Computed values

At the transition-state theory on r²SCAN+rVV10 level, an isolated Ir adatom on Cu(110) under 3% biaxial compressive strain (remark: not checked against measurements; the adatom is metastable, as it's lower once it enters or rearranges the surface; the adatom is partly embedded, or the surface buckles under it; the prefactor is assumed, and may be tenfold off; only a scale, as the barrier is under 3 kT) shows an exchange frequency per pathway with a surface atom at 25 °C of 8.8e+11 s⁻¹, an exchange frequency per pathway with a surface atom at 100 °C of 1.2e+12 s⁻¹, an exchange frequency per pathway with a surface atom at 250 °C of 1.9e+12 s⁻¹ and an exchange frequency per pathway with a surface atom at 400 °C of 2.3e+12 s⁻¹.

At the transition-state theory on PBEsol level, an isolated Cu adatom on Ru(0001) with 25% Pb in the top layer (remark: not checked against measurements; the added element's arrangement is assumed; the prefactor is assumed, and may be tenfold off) shows an exchange frequency per pathway with a surface atom at 25 °C of 1.1e-07 s⁻¹, an exchange frequency per pathway with a surface atom at 100 °C of 0.0010 s⁻¹, an exchange frequency per pathway with a surface atom at 250 °C of 33 s⁻¹ and an exchange frequency per pathway with a surface atom at 400 °C of 10000 s⁻¹.

According to transition-state theory on r²SCAN+rVV10, an isolated Mo adatom on Mo(110) with 0.25 ML of Sn substituted into the surface layer (remark: not checked against measurements; the added element's arrangement is assumed; the prefactor is assumed, and may be tenfold off) has an exchange frequency per pathway with a surface atom at 25 °C of 1e-23 s⁻¹, an exchange frequency per pathway with a surface atom at 100 °C of 1.5e-16 s⁻¹, an exchange frequency per pathway with a surface atom at 250 °C of 2.1e-08 s⁻¹ and an exchange frequency per pathway with a surface atom at 400 °C of 0.00069 s⁻¹.

According to transition-state theory on PBEsol with r²SCAN+rVV10's prefactor, an isolated Mo adatom on W(110) with 25% Ni in the top layer (remark: not checked against measurements; the added element's arrangement is assumed; the prefactor is assumed, and may be tenfold off) has an exchange frequency per pathway with a surface atom at 25 °C of 2.8e-12 s⁻¹, an exchange frequency per pathway with a surface atom at 100 °C of 2e-07 s⁻¹, an exchange frequency per pathway with a surface atom at 250 °C of 0.064 s⁻¹ and an exchange frequency per pathway with a surface atom at 400 °C of 73 s⁻¹.

According to transition-state theory on r²SCAN+rVV10, an isolated Ru adatom on Ta(110) with 25% Pt in the top layer (remark: not checked against measurements; the added element's arrangement is assumed; the prefactor is assumed, and may be tenfold off) has an exchange frequency per pathway with a surface atom at 25 °C of 0.0041 s⁻¹, an exchange frequency per pathway with a surface atom at 100 °C of 3.8 s⁻¹, an exchange frequency per pathway with a surface atom at 250 °C of 9200 s⁻¹ and an exchange frequency per pathway with a surface atom at 400 °C of 690000 s⁻¹.